Relaxed structures from a DFT study of an O vacancy near the interface of amorphous Al2O3 on monolayer MoS2

They can include metastable forms and reference structures, such as a clean host or a free molecule. Learned potentials proposed many of the starting structures, and made any amorphous part.

A reaction's end (Al60H9Mo16O93S32, charge +1), relaxed in r2SCAN+rVV10:
210
Lattice="12.6898 0 0 0 10.9897 0 0 0 19.6064" pbc="T T T"
S 3.637 1.616 1.517
S 6.809 1.613 1.524
S 9.974 1.612 1.537
S 2.038 4.355 1.546
S 5.22 4.355 1.524
S 8.39 4.359 1.53
S 11.567 4.359 1.525
S 0.458 7.102 1.505
S 3.646 7.092 1.51
S 6.809 7.101 1.534
S 9.966 7.112 1.533
S 2.059 9.847 1.525
S 5.231 9.848 1.52
S 8.389 9.852 1.533
S 11.525 9.855 1.544
S 0.43 1.624 1.598
Mo 2.055 0.7 3.079
Mo 5.221 0.694 3.075
Mo 8.385 0.694 3.09
Mo 11.548 0.689 3.109
Mo 3.634 3.442 3.087
Mo 6.804 3.441 3.088
Mo 0.455 3.464 3.118
Mo 9.98 3.451 3.088
Mo 2.051 6.196 3.071
Mo 5.221 6.181 3.086
Mo 8.39 6.186 3.091
Mo 11.566 6.194 3.073
Mo 0.443 8.93 3.064
Mo 3.65 8.92 3.068
Mo 6.81 8.936 3.09
Mo 9.967 8.94 3.103
S 3.641 1.602 4.628
S 6.797 1.608 4.646
S 9.968 1.62 4.648
S 2.055 4.383 4.65
S 5.217 4.351 4.649
S 11.556 4.388 4.638
S 0.465 7.109 4.63
S 3.635 7.101 4.637
S 6.802 7.102 4.649
S 9.983 7.104 4.647
S 2.042 9.827 4.583
S 5.216 9.853 4.637
S 0.464 1.612 4.658
S 8.39 4.353 4.652
S 11.568 9.844 4.652
S 8.383 9.857 4.659
H 2.083 10.609 6.516
H 8.371 6.81 6.774
H 9.257 2.213 7.167
H 3.324 2.353 7.244
O 2.349 2.642 7.279
O 11.377 3.599 7.37
O 2.377 10.891 7.398
O 11.69 6.584 7.746
O 8.563 6.862 7.725
O 10.576 9.193 7.697
O 12.422 0.66 7.836
O 4.795 2.049 7.769
O 9.584 1.726 7.931
O 0.795 8.92 7.864
Al 10.272 7.574 8.039
Al 1.45 1.31 8.131
O 6.693 4.567 8.056
O 3.88 4.789 8.123
O 1.105 5.368 8.131
Al 12.053 9.916 8.218
Al 11.425 2.122 8.261
Al 12.039 4.897 8.274
Al 0.832 7.167 8.304
O 2.773 7.589 8.305
Al 5.28 3.621 8.408
Al 2.6 9.393 8.442
O 4.612 9.895 8.44
Al 2.207 4.025 8.454
O 5.648 7.135 8.625
Al 5.219 0.619 8.681
Al 7.138 6.088 8.653
Al 3.976 6.415 8.777
O 0.58 2.779 9.036
O 6.883 1.077 9.133
Al 8.585 1.459 9.384
Al 5.586 8.741 9.392
O 2.399 1.121 9.622
H 10.041 6.12 9.729
O 10.109 7.101 9.846
O 11.02 2.026 10.034
O 0.308 7.388 10.015
O 12.049 9.923 10.011
O 9.431 0.124 10.176
O 5.269 3.416 10.207
O 2.607 3.743 10.155
O 6.977 9.334 10.249
O 2.254 9.675 10.214
O 7.64 6.22 10.374
O 4.908 0.571 10.498
O 3.696 6.179 10.539
Al 1.539 2.361 10.597
O 8.035 2.623 10.633
Al 11.674 3.587 10.665
Al 11.297 0.354 10.817
Al 3.172 0.21 10.944
Al 6.223 1.953 10.857
O 4.724 8.573 10.919
Al 0.689 8.955 10.877
Al 3.962 4.443 11.103
Al 11.668 6.79 11.051
Al 8.295 10.162 11.074
O 0.299 0.866 11.36
Al 8.825 7.213 11.487
Al 3.462 7.59 11.644
O 0.427 3.273 11.78
Al 6.795 5.612 11.816
O 9.24 8.877 11.827
Al 5.669 9.969 11.78
O 7.106 0.179 12.016
O 10.484 3.723 12.018
O 2.626 1.697 12.13
Al 8.816 3.173 12.079
O 10.235 6.37 12.153
O 1.801 8.031 12.169
O 12.03 8.322 12.213
O 5.282 4.968 12.317
O 12.591 5.753 12.263
O 3.943 10.383 12.417
O 10.704 10.853 12.49
O 5.906 2.289 12.631
O 2.867 4.376 12.633
O 7.686 4.353 12.722
O 7.664 6.824 12.811
Al 0.777 1.546 12.898
Al 1.005 4.425 13.075
Al 10.921 5.043 13.145
Al 10.632 9.156 13.108
O 8.851 1.842 13.2
Al 0.588 7.179 13.19
O 6.219 9.042 13.226
O 4.029 7.144 13.32
Al 7.107 1.262 13.635
Al 3.204 2.713 13.611
Al 10.332 1.066 13.7
Al 6.07 3.813 13.722
O 1.423 0.045 13.782
Al 3.161 10.835 13.868
O 12.002 1.583 14.047
Al 3.431 5.586 14.004
O 1.461 2.871 14.112
O 1.602 5.883 14.117
Al 8.05 5.753 14.178
Al 4.911 8.403 14.194
O 12.173 4.387 14.3
O 9.614 4.891 14.347
O 4.326 3.881 14.499
O 9.448 8.635 14.48
O 12.162 7.167 14.638
O 3.741 1.306 14.659
O 6.896 2.631 14.84
Al 7.466 9.161 14.779
O 11.706 9.73 14.775
O 6.955 10.927 14.823
O 6.507 5.257 14.85
O 3.651 9.502 14.932
Al 0.255 10.935 15.073
O 9.785 0.439 15.202
Al 12.579 2.84 15.37
O 6.017 8.259 15.535
Al 0.042 5.653 15.683
O 3.653 5.887 15.807
O 8.392 6.602 15.787
Al 10.042 7.164 15.826
Al 12.544 8.361 15.979
Al 10.009 9.822 16.033
Al 9.894 4.373 16.061
O 1.124 9.621 16.141
O 0.472 1.287 16.236
O 10.787 2.842 16.205
Al 4.399 4.344 16.282
Al 4.073 1.441 16.416
O 10.987 5.721 16.4
O 8.243 9.633 16.445
O 0.659 4.12 16.474
Al 2.855 9.537 16.505
Al 7.016 2.759 16.611
O 0.961 6.996 16.63
Al 7.059 0.033 16.672
Al 9.853 1.412 16.677
Al 7.049 5.514 16.655
O 10.905 8.388 16.744
O 3.332 3.01 16.815
O 8.323 4.153 16.805
O 5.731 1.328 16.893
O 8.166 1.447 17.15
O 5.889 4.083 17.082
Al 2.644 6.625 17.111
O 2.982 0.209 17.19
Al 5.546 8.095 17.224
O 3.618 8.161 17.327
O 10.594 0.006 17.448
Al 1.954 3.826 17.621
Al 1.336 0.803 17.674
O 6.266 6.654 17.723
O 5.945 9.803 17.715
H 11.343 10.833 18.056
O 2.646 5.283 18.185
H 5.465 10.232 18.433
O 1.494 2.37 18.553
O 0.323 10.783 18.622
H 0.615 10.114 19.243
H 0.996 2.365 19.394

A reaction's end (Al60H9Mo16O93S32, charge +1), relaxed in r2SCAN+rVV10:
210
Lattice="12.6898 0 0 0 10.9897 0 0 0 19.6064" pbc="T T T"
S 3.703 1.618 1.547
S 5.287 4.36 1.546
S 8.456 4.363 1.545
S 11.637 4.365 1.541
S 0.53 7.113 1.53
S 3.712 7.102 1.537
S 10.034 7.119 1.546
S 5.294 9.857 1.549
S 0.503 1.623 1.62
S 6.872 1.616 1.551
S 10.042 1.614 1.554
S 2.109 4.361 1.565
S 6.873 7.108 1.552
S 2.126 9.853 1.556
S 8.456 9.857 1.552
S 11.598 9.854 1.567
Mo 2.122 0.703 3.11
Mo 5.286 0.7 3.108
Mo 8.454 0.697 3.109
Mo 11.617 0.69 3.126
Mo 3.703 3.446 3.112
Mo 6.873 3.448 3.109
Mo 0.524 3.467 3.134
Mo 10.048 3.459 3.103
Mo 2.119 6.202 3.096
Mo 5.288 6.187 3.107
Mo 8.458 6.191 3.105
Mo 11.633 6.203 3.09
Mo 0.514 8.937 3.097
Mo 3.715 8.928 3.1
Mo 6.876 8.942 3.111
Mo 10.034 8.942 3.122
S 2.113 9.835 4.628
S 0.526 1.617 4.677
S 3.703 1.612 4.662
S 6.87 1.617 4.67
S 10.043 1.628 4.658
S 2.122 4.386 4.67
S 5.288 4.358 4.67
S 8.461 4.362 4.669
S 11.625 4.397 4.651
S 0.528 7.111 4.655
S 3.704 7.104 4.663
S 6.873 7.106 4.667
S 10.047 7.106 4.662
S 11.63 9.847 4.676
S 5.287 9.856 4.666
S 8.452 9.859 4.679
H 1.955 10.767 6.594
H 8.391 7.013 6.816
H 8.789 1.578 6.939
H 3.154 2.346 7.345
O 2.192 2.693 7.396
O 11.309 3.562 7.382
O 2.208 0.011 7.5
O 10.554 9.152 7.733
O 12.259 0.701 7.818
O 9.298 1.546 7.753
O 4.688 2.123 7.784
O 11.655 6.558 7.79
O 8.552 6.932 7.768
O 0.741 8.935 7.868
Al 11.034 2.013 8.031
O 6.692 4.618 8.001
O 3.933 4.901 8.024
O 1.079 5.37 8.089
Al 12.032 4.859 8.22
Al 11.998 9.921 8.231
Al 1.222 1.403 8.269
Al 0.757 7.176 8.299
O 2.731 7.63 8.312
Al 10.25 7.555 8.261
Al 5.299 3.674 8.382
Al 2.326 4.188 8.363
Al 2.512 9.44 8.444
O 4.527 9.961 8.413
Al 7.14 6.132 8.625
O 5.644 7.211 8.584
Al 5.158 0.681 8.666
Al 3.993 6.505 8.755
O 6.822 1.119 9.113
O 0.394 2.814 9.31
Al 8.564 1.428 9.409
Al 5.512 8.803 9.361
O 2.227 1.181 9.712
O 10.607 1.938 9.775
H 11.582 4.808 9.876
O 10.13 7.249 9.982
O 0.273 7.361 10.015
O 12.055 9.98 10.042
O 2.704 3.889 10.056
O 5.296 3.494 10.189
O 2.164 9.726 10.22
O 9.285 10.973 10.179
O 7.592 6.22 10.342
O 6.858 9.376 10.274
O 4.812 0.664 10.459
O 3.731 6.226 10.516
Al 1.713 2.604 10.624
O 7.994 2.575 10.655
Al 11.806 2.898 10.735
Al 11.006 0.219 10.804
Al 6.186 1.977 10.848
Al 3.117 0.231 10.931
O 4.613 8.636 10.873
Al 0.636 8.905 10.879
Al 11.556 6.772 11.012
Al 4.034 4.524 11.108
Al 8.183 10.083 11.162
O 12.369 1.222 11.429
Al 8.894 7.145 11.374
Al 3.423 7.607 11.637
O 0.549 3.329 11.821
Al 6.818 5.619 11.804
Al 5.602 9.962 11.776
O 10.564 3.547 11.945
O 9.131 8.821 11.913
O 7.016 0.186 12.027
O 2.541 1.714 12.101
Al 8.835 3.138 12.063
O 12.579 5.748 12.235
O 10.212 6.259 12.184
O 1.76 8.033 12.156
O 11.974 8.311 12.215
O 5.295 5.011 12.34
O 3.898 10.428 12.397
O 10.559 10.775 12.532
O 5.835 2.303 12.623
O 2.89 4.376 12.605
O 7.686 4.316 12.678
O 7.708 6.792 12.781
Al 0.681 1.628 12.87
Al 1.017 4.473 13.103
Al 10.941 4.918 13.073
Al 10.547 9.088 13.118
O 8.816 1.811 13.194
Al 0.532 7.172 13.163
O 6.18 9.024 13.196
O 4.003 7.157 13.299
Al 7.062 1.251 13.623
Al 3.186 2.715 13.614
O 1.337 0.054 13.659
Al 10.293 1.037 13.717
Al 6.064 3.813 13.712
Al 3.086 10.82 13.846
Al 3.444 5.591 13.991
O 11.963 1.576 14.088
O 1.454 2.88 14.13
Al 8.097 5.697 14.12
O 1.612 5.903 14.103
Al 4.897 8.394 14.187
O 12.184 4.38 14.295
O 9.619 4.739 14.292
O 4.312 3.88 14.5
O 9.435 8.603 14.525
O 3.68 1.284 14.643
O 12.159 7.179 14.644
O 6.864 2.609 14.826
O 6.537 5.237 14.818
Al 7.468 9.138 14.776
O 11.676 9.738 14.808
O 6.951 10.902 14.811
O 3.626 9.498 14.901
Al 0.225 10.957 15.03
O 9.761 0.439 15.236
Al 12.57 2.842 15.392
O 6.012 8.245 15.517
Al 0.022 5.662 15.684
O 8.434 6.527 15.746
O 3.665 5.898 15.789
Al 10.05 7.167 15.822
Al 9.88 4.353 16.034
Al 12.541 8.38 15.971
O 1.136 9.634 16.084
Al 10.007 9.82 16.057
O 0.493 1.28 16.223
O 10.795 2.836 16.245
Al 4.379 4.343 16.286
Al 4.059 1.429 16.393
O 10.974 5.706 16.369
O 0.649 4.131 16.483
Al 2.855 9.529 16.488
O 8.232 9.614 16.454
Al 7.001 2.743 16.598
Al 7.061 5.49 16.613
O 0.958 7.003 16.632
Al 7.051 0.017 16.662
Al 9.84 1.413 16.705
O 3.32 2.995 16.803
O 8.316 4.116 16.793
O 10.909 8.38 16.764
O 5.714 1.309 16.87
O 5.88 4.074 17.06
Al 2.643 6.623 17.09
O 2.989 0.193 17.186
O 8.145 1.433 17.16
Al 5.555 8.078 17.21
O 3.621 8.156 17.311
O 10.577 0.005 17.481
Al 1.95 3.816 17.614
Al 1.344 0.788 17.662
O 6.295 6.642 17.689
O 5.936 9.788 17.707
H 11.334 10.827 18.075
O 2.675 5.269 18.153
H 5.42 10.229 18.392
O 1.494 2.358 18.547
O 0.347 10.753 18.611
H 0.647 10.105 19.251
H 1.009 2.346 19.394

A reaction's end (Al60H9Mo16O93S32, charge +1), relaxed in r2SCAN+rVV10:
210
Lattice="12.6898 0 0 0 10.9897 0 0 0 19.6064" pbc="T T T"
S 0.225 1.631 1.538
S 3.427 1.615 1.476
S 6.588 1.614 1.466
S 9.758 1.609 1.473
S 1.823 4.366 1.501
S 4.998 4.362 1.471
S 8.164 4.365 1.459
S 11.353 4.366 1.468
S 0.249 7.114 1.458
S 3.425 7.104 1.475
S 6.583 7.109 1.478
S 9.751 7.122 1.466
S 1.856 9.846 1.498
S 5.008 9.848 1.479
S 8.17 9.854 1.474
S 11.327 9.86 1.482
Mo 1.841 0.705 3.036
Mo 5.009 0.696 3.03
Mo 8.168 0.696 3.029
Mo 11.338 0.694 3.047
Mo 3.419 3.446 3.04
Mo 6.586 3.445 3.029
Mo 9.751 3.453 3.015
Mo 1.832 6.202 3.032
Mo 5.004 6.186 3.039
Mo 8.171 6.192 3.024
Mo 11.345 6.21 3.014
Mo 0.231 8.938 3.023
Mo 3.434 8.925 3.042
Mo 6.593 8.938 3.039
Mo 9.755 8.948 3.039
Mo 0.242 3.464 3.064
S 0.246 1.618 4.606
S 3.433 1.608 4.581
S 6.588 1.615 4.59
S 9.748 1.624 4.584
S 1.837 4.38 4.605
S 5.006 4.354 4.598
S 8.171 4.362 4.583
S 11.322 4.396 4.557
S 0.239 7.115 4.584
S 3.42 7.099 4.602
S 6.593 7.103 4.596
S 9.759 7.113 4.582
S 1.822 9.841 4.556
S 5.011 9.858 4.599
S 8.172 9.861 4.599
S 11.346 9.854 4.597
H 2.116 10.542 6.529
H 10.843 3.81 6.816
H 8.539 6.924 6.867
H 9.432 1.549 7.088
H 3.434 2.341 7.266
O 2.452 2.631 7.294
O 11.558 3.603 7.429
O 2.478 10.852 7.377
O 10.678 9.118 7.725
O 12.524 0.609 7.821
O 4.889 2.037 7.777
O 8.669 6.87 7.826
O 11.753 6.536 7.895
O 0.892 8.896 7.888
O 9.758 1.716 7.981
Al 1.563 1.27 8.117
O 6.794 4.558 8.076
O 3.993 4.783 8.136
O 1.207 5.352 8.199
Al 12.133 9.866 8.242
O 2.868 7.574 8.334
Al 10.353 7.551 8.328
Al 11.594 2.045 8.375
Al 5.393 3.604 8.43
Al 2.347 4.029 8.448
Al 0.917 7.16 8.37
Al 12.166 4.929 8.543
Al 2.7 9.375 8.466
O 4.707 9.884 8.46
O 5.743 7.127 8.645
Al 5.333 0.606 8.69
Al 7.247 6.074 8.692
Al 4.081 6.409 8.803
O 0.61 2.708 8.997
O 7.003 1.058 9.116
Al 8.695 1.445 9.429
Al 5.675 8.727 9.421
O 2.469 1.109 9.625
O 12.148 9.931 10.032
O 11.07 2.017 10.096
O 10.201 7.296 10.057
O 0.383 7.384 10.07
O 9.513 0.099 10.234
O 5.34 3.392 10.224
O 2.662 3.715 10.153
O 2.341 9.674 10.23
O 7.038 9.351 10.299
O 7.696 6.221 10.406
O 4.992 0.579 10.496
Al 1.585 2.335 10.6
O 3.766 6.159 10.553
O 8.114 2.605 10.663
Al 11.714 3.592 10.746
Al 11.365 0.318 10.873
Al 6.301 1.937 10.899
O 4.794 8.559 10.939
Al 0.777 8.953 10.91
Al 3.258 0.212 10.952
Al 4.032 4.423 11.115
Al 11.638 6.888 11.091
Al 8.359 10.161 11.139
O 0.369 0.873 11.377
Al 8.956 7.225 11.457
Al 3.537 7.571 11.664
O 0.49 3.267 11.793
Al 5.744 9.958 11.8
Al 6.863 5.649 11.85
O 7.154 0.209 12.035
O 10.522 3.773 12.049
O 9.243 8.911 11.978
O 2.693 1.691 12.139
Al 8.87 3.186 12.116
O 1.885 8.032 12.193
O 5.348 4.97 12.328
O 12.635 5.761 12.259
O 10.306 6.453 12.334
O 12.117 8.367 12.26
O 4.024 10.395 12.427
O 10.795 10.848 12.546
O 2.933 4.369 12.636
O 5.96 2.297 12.662
O 7.737 4.359 12.745
O 7.746 6.839 12.829
Al 0.848 1.55 12.921
Al 1.063 4.438 13.077
O 8.918 1.843 13.226
Al 10.975 5.073 13.201
Al 0.649 7.179 13.19
Al 10.679 9.141 13.159
O 4.107 7.138 13.342
O 6.286 9.054 13.256
Al 3.27 2.716 13.619
Al 10.397 1.067 13.736
Al 7.166 1.271 13.666
Al 6.138 3.828 13.738
O 1.49 0.043 13.804
Al 3.231 10.836 13.877
Al 3.496 5.583 14.017
O 12.068 1.595 14.068
O 1.527 2.878 14.122
O 1.672 5.883 14.118
Al 8.127 5.765 14.19
Al 4.985 8.399 14.217
O 12.241 4.399 14.322
O 9.658 4.843 14.386
O 4.387 3.886 14.515
O 9.529 8.636 14.569
O 3.802 1.307 14.676
O 12.252 7.181 14.662
Al 7.543 9.163 14.809
O 11.779 9.738 14.835
O 6.957 2.64 14.866
O 6.577 5.267 14.872
O 3.714 9.5 14.945
O 7.035 10.931 14.852
Al 0.322 10.948 15.096
O 9.856 0.445 15.243
Al 12.644 2.855 15.388
O 6.089 8.264 15.562
Al 0.109 5.669 15.701
O 3.712 5.886 15.827
O 8.461 6.595 15.819
Al 10.097 7.189 15.876
Al 12.613 8.375 16
Al 9.95 4.382 16.097
Al 10.077 9.833 16.089
O 0.544 1.302 16.25
O 10.856 2.854 16.245
O 1.19 9.644 16.208
Al 4.461 4.345 16.295
Al 4.136 1.445 16.431
O 11.05 5.736 16.415
O 0.725 4.134 16.492
Al 2.931 9.539 16.523
O 8.306 9.642 16.494
Al 7.078 2.768 16.638
Al 7.124 0.04 16.701
Al 9.912 1.429 16.71
Al 7.115 5.519 16.674
O 1.034 7.008 16.657
O 3.394 3.012 16.839
O 10.986 8.398 16.801
O 5.791 1.331 16.916
O 8.384 4.156 16.854
O 5.947 4.09 17.104
Al 2.714 6.625 17.134
O 3.053 0.21 17.217
O 8.225 1.458 17.181
Al 5.618 8.1 17.249
O 3.689 8.163 17.35
O 10.638 0.028 17.506
Al 2.015 3.827 17.639
Al 1.398 0.791 17.682
O 6.003 9.811 17.744
O 6.336 6.659 17.75
H 11.42 10.886 18.082
O 2.708 5.283 18.213
H 5.481 10.252 18.424
O 1.536 2.365 18.564
O 0.363 10.831 18.683
H 0.559 9.944 18.985
H 0.969 2.377 19.358

A reaction's end (Al60H9Mo16O93S32, charge +1), relaxed in r2SCAN+rVV10:
210
Lattice="12.6898 0 0 0 10.9897 0 0 0 19.6064" pbc="T T T"
S 0.591 7.073 1.54
S 3.775 7.062 1.544
S 0.566 1.581 1.63
S 3.765 1.577 1.556
S 6.936 1.575 1.562
S 10.105 1.574 1.566
S 2.174 4.321 1.573
S 5.35 4.319 1.556
S 8.52 4.322 1.556
S 11.7 4.325 1.551
S 6.936 7.067 1.561
S 10.097 7.078 1.557
S 2.185 9.813 1.561
S 5.356 9.817 1.558
S 8.519 9.817 1.563
S 11.66 9.813 1.579
Mo 11.68 0.649 3.136
Mo 2.185 0.661 3.119
Mo 5.348 0.659 3.118
Mo 8.517 0.657 3.121
Mo 0.588 3.427 3.142
Mo 3.766 3.406 3.121
Mo 6.936 3.408 3.12
Mo 10.111 3.418 3.115
Mo 5.35 6.146 3.116
Mo 8.521 6.15 3.115
Mo 2.182 6.162 3.104
Mo 11.695 6.163 3.1
Mo 0.578 8.897 3.107
Mo 3.777 8.888 3.108
Mo 6.939 8.902 3.119
Mo 10.096 8.901 3.132
S 2.177 9.793 4.639
S 0.589 1.577 4.685
S 3.764 1.571 4.671
S 6.932 1.577 4.681
S 10.107 1.587 4.67
S 2.185 4.347 4.677
S 5.349 4.318 4.679
S 8.525 4.322 4.68
S 11.69 4.356 4.66
S 0.592 7.071 4.665
S 3.766 7.064 4.671
S 6.935 7.066 4.675
S 10.109 7.065 4.673
S 5.348 9.815 4.674
S 8.514 9.818 4.689
S 11.693 9.806 4.687
H 1.938 10.784 6.59
H 8.364 7.031 6.814
H 8.76 1.595 6.939
H 3.135 2.358 7.346
O 2.173 2.705 7.397
O 11.279 3.579 7.389
O 2.187 0.025 7.498
O 9.274 1.56 7.75
O 10.535 9.167 7.727
O 12.238 0.715 7.815
O 4.669 2.136 7.782
O 11.638 6.573 7.785
O 8.533 6.947 7.765
O 0.723 8.948 7.864
Al 11.01 2.025 8.028
O 6.674 4.63 7.999
O 3.915 4.914 8.021
O 1.06 5.382 8.085
Al 12.012 4.876 8.22
Al 11.979 9.934 8.226
Al 1.201 1.416 8.267
Al 0.739 7.189 8.293
O 2.712 7.642 8.307
Al 10.232 7.569 8.255
Al 5.281 3.687 8.38
Al 2.308 4.201 8.36
Al 2.493 9.452 8.439
O 4.507 9.973 8.409
Al 7.122 6.144 8.622
O 5.625 7.223 8.58
Al 5.138 0.693 8.664
Al 3.974 6.518 8.751
O 6.802 1.131 9.112
O 0.373 2.828 9.31
Al 8.544 1.439 9.407
Al 5.491 8.816 9.358
O 2.205 1.193 9.711
O 10.587 1.947 9.773
H 11.566 4.836 9.878
O 10.112 7.261 9.976
O 0.256 7.372 10.009
O 12.036 9.992 10.037
O 2.685 3.902 10.053
O 5.276 3.506 10.186
O 2.144 9.737 10.216
O 9.264 10.983 10.176
O 7.574 6.233 10.338
O 6.838 9.389 10.27
O 4.791 0.675 10.457
O 3.712 6.239 10.512
Al 1.695 2.617 10.621
O 7.974 2.587 10.653
Al 11.788 2.904 10.734
Al 10.986 0.229 10.8
Al 6.167 1.988 10.845
Al 3.096 0.242 10.928
O 4.593 8.648 10.869
Al 0.615 8.915 10.874
Al 11.539 6.775 11.002
Al 4.016 4.537 11.105
Al 8.163 10.094 11.159
O 12.349 1.23 11.427
Al 8.877 7.155 11.368
Al 3.404 7.619 11.634
O 0.53 3.339 11.82
Al 6.801 5.631 11.801
Al 5.582 9.975 11.772
O 10.545 3.557 11.941
O 9.112 8.832 11.908
O 6.997 0.198 12.024
O 2.523 1.727 12.098
Al 8.816 3.15 12.06
O 12.562 5.758 12.231
O 10.194 6.267 12.176
O 1.741 8.044 12.152
O 11.955 8.321 12.209
O 5.277 5.024 12.336
O 3.878 10.439 12.395
O 10.539 10.785 12.529
O 5.816 2.315 12.62
O 2.871 4.389 12.603
O 7.667 4.327 12.675
O 7.692 6.804 12.777
Al 0.663 1.639 12.867
Al 0.998 4.484 13.101
Al 10.923 4.929 13.069
Al 10.528 9.098 13.112
O 8.798 1.823 13.191
Al 0.511 7.184 13.158
O 6.161 9.035 13.192
O 3.983 7.169 13.297
Al 7.043 1.263 13.619
Al 3.167 2.727 13.611
O 1.32 0.066 13.657
Al 10.275 1.047 13.714
Al 6.046 3.825 13.708
Al 3.068 10.832 13.845
Al 3.423 5.603 13.989
O 11.945 1.587 14.085
O 1.437 2.891 14.127
Al 8.079 5.709 14.117
O 1.591 5.915 14.102
Al 4.879 8.406 14.184
O 12.166 4.391 14.291
O 9.601 4.751 14.289
O 4.294 3.892 14.495
O 9.417 8.614 14.521
O 3.663 1.297 14.64
O 12.139 7.19 14.64
O 6.846 2.621 14.823
O 6.519 5.25 14.815
Al 7.449 9.149 14.773
O 11.659 9.75 14.805
O 6.932 10.913 14.808
O 3.608 9.51 14.898
Al 0.207 10.969 15.028
O 9.743 0.451 15.234
Al 12.553 2.853 15.39
O 5.994 8.257 15.513
Al 0.005 5.673 15.68
O 8.417 6.539 15.742
O 3.644 5.908 15.789
Al 10.034 7.177 15.817
Al 9.864 4.364 16.03
Al 12.523 8.392 15.967
O 1.118 9.646 16.082
Al 9.989 9.831 16.053
O 0.476 1.291 16.222
O 10.777 2.847 16.241
Al 4.364 4.354 16.28
Al 4.041 1.442 16.39
O 10.957 5.717 16.366
O 8.214 9.626 16.45
O 0.632 4.143 16.479
Al 2.837 9.541 16.486
Al 6.985 2.755 16.595
Al 7.044 5.503 16.61
O 0.94 7.016 16.627
Al 7.034 0.029 16.658
Al 9.823 1.425 16.702
O 3.303 3.01 16.801
O 8.299 4.128 16.789
O 10.89 8.391 16.76
O 5.697 1.321 16.867
O 5.863 4.087 17.057
Al 2.623 6.635 17.09
O 2.972 0.205 17.183
O 8.128 1.445 17.156
Al 5.536 8.09 17.207
O 3.603 8.167 17.308
O 10.561 0.016 17.478
Al 1.932 3.83 17.612
Al 1.327 0.8 17.661
O 6.278 6.654 17.685
O 5.917 9.801 17.701
H 11.314 10.836 18.076
O 2.648 5.284 18.157
H 5.4 10.243 18.385
O 1.475 2.371 18.543
O 0.338 10.762 18.615
H 0.637 10.104 19.244
H 1.018 2.354 19.405
